Calculated properties

crystal	symmetry	case	method	result
CaBa4Te5	R-3m	-1.5% biaxial strain parallel to (0001)	HSE	calculated E_g 2.23 eV
C4H12F4O2Se2Pb2	P-1	at p = 4.5 GPa	DD-RSH-CAM	calculated E_g 6.59 eV
GaCu3Ti2	Cmmm	-	BEEF-vdW	magnetization M 0.36 Bohr magnetons per atom
SnZnS2	P63mc	-	rev-vdW-DF2	hole effective mass m_h* harmonically averaged over directions 0.634 m0
Zr5HfC3N3	Cm	-2.4% biaxial strain parallel to (001)	LDA	DOS near E_F (about ±0.4 eV) 0.302 states/eV per atom
SnLa2I2	R-3m	-	rVV10	enthalpy of formation -1.41 eV/atom
SnPb2SrTe3S	Pm	ε_[100] = +1%, uniaxial	HSE	lattice parameter along the a axis 7.989 Å; lattice parameter b 4.477 Å; lattice parameter c 7.889 Å; mass per unit volume 6.388 g cm⁻³; nearest-neighbor distance averaged over all atoms 3.027 Å; minimum first-shell coordination distance d_min of S 2.782 Å
Nb2Al2C3	C2/m	-	GGA-PBEsol	DOS near E_F (about ±0.2 eV) 0.345 states/eV per atom